Calculated properties

LAK run on PbGeSSe (Pmc21) (remark: doubtful: it relaxed to a cell whose proportions differ from the given one's by over 8%) finished: electron effective mass = 0.38 m_e
r2SCAN meta-GGA run on MgTiS3 (P1) finished: electron effective mass = 0.80 m_e
r2SCAN meta-GGA run on ordered Mg0.25Zn0.75O (P3m1), biaxially strained by -3% in the (0001) plane finished: electron effective mass = 0.25 m_e
SCAN run on KGaF4 (I-4m2) finished: electron effective mass = 0.66 m_e
r2SCAN meta-GGA run on KAlGeO4 (P31c) finished: electron effective mass = 0.47 m_e
GGA-PBE run on LaYH6O6 (P-6) finished: electron effective mass = 0.57 m_e
revPBE run on Ga2AlAs3 (Imm2) finished: electron effective mass = 0.07 m_e
GGA-PBE run on B3SbP2 (Cc) finished: electron effective mass = 0.30 m_e
DFT-LDA run on Ga5ScN6 (R3) finished: electron effective mass = 0.22 m_e
PBE+D3(BJ) run on AlGa3B4N4P4 (P-6m2), on the lattice of AlGa3B4N4As4 (remark: doubtful: the gap is so narrow that the bands may be inverted) finished: electron effective mass = 0.12 m_e
GFN1-xTB (tight binding) run on W3MoS5Se3 (Pm), at a pressure of 8 GPa (remark: doubtful) finished: electron effective mass = 0.67 m_e
r2SCAN meta-GGA run on Sc2Al3B3N8 (Pm), at 4 GPa finished: electron effective mass = 1.52 m_e
revPBE run on beta-SnS (Cmcm), +2.4% uniaxial strain along [001] finished: electron effective mass = 0.21 m_e [measured: unstrained SnS (Pnma): electron mass 0.45 m_e (density-of-states, approximate)]
SCAN run on Ga4P3As (Cm), +3% uniaxial strain along [010] (remark: doubtful) finished: electron effective mass = 0.12 m_e
AM05 run on CdZrO3 (R3c), biaxially strained by -0.5% in the (10-10) plane finished: electron effective mass = 0.42 m_e
GGA-PBE run on Na4Au2SbAs (Amm2) (remark: doubtful) finished: electron effective mass = 0.13 m_e
r²SCAN+rVV10 run on TiSnS4 (P-3m1) finished: electron effective mass = 0.74 m_e
GGA-PBE run on Rb4TiSe4 (P-43m) finished: electron effective mass = 1.76 m_e
optB86b-vdW run on B6N5Sb (R32) finished: electron effective mass = 0.75 m_e
DFT-LDA run on Sc2Ge2Te5 (P-3m1) finished: electron effective mass = 0.44 m_e
mBJ run on ordered Ga0.5In1.5O3 (Pm) finished: electron effective mass = 0.30 m_e
mBJ run on Pb2TiSnO6 (I4/m), +1% biaxial strain in the (110) plane (remark: doubtful) finished: electron effective mass = 0.47 m_e
WC run on SnGe2Si3N8 (C2), +2% biaxial strain in the (001) plane, other dimensions held finished: electron effective mass = 0.28 m_e
GGA-PBE run on MnCd4S5 (P3m1) finished: electron effective mass = 0.11 m_e
GGA-PBE run on ordered Cd0.5Zn0.5Te (P3m1) finished: electron effective mass = 0.07 m_e
GGA-PBE run on ScGa2AlO6 (Cm), at 5 GPa finished: electron effective mass = 0.35 m_e
GGA-PBEsol run on PbCdSSe (R3m) finished: electron effective mass = 0.48 m_e
GLLB-SC run on SnPtS2Se2, 2D form, uniaxial strain εyy = +0.5%, y in-plane and ⊥ shortest lattice vector finished: electron effective mass = 0.50 m_e
PBE+D3(BJ) run on Bi2Sb2S3Se3 (R3m), at a pressure of 1 GPa (remark: doubtful: the gap is so narrow that the bands may be inverted) finished: electron effective mass = 0.18 m_e
GGA-PBEsol run on 4H-SiC, biaxially strained by -0.5% in the (10-10) plane (remark: doubtful) finished: electron effective mass = 0.35 m_e [measured: unstrained SiC (4H, P63mc): electron mass 0.36 m_e (300 K)]
r2SCAN meta-GGA run on Al6Sb5As (Pm), +3% [100] uniaxial strain finished: electron effective mass = 0.16 m_e
LAK run on AlAs (Pa-3) finished: electron effective mass = 0.11 m_e [measured: AlAs (F-43m): electron mass 0.71 m_e (low temperature)]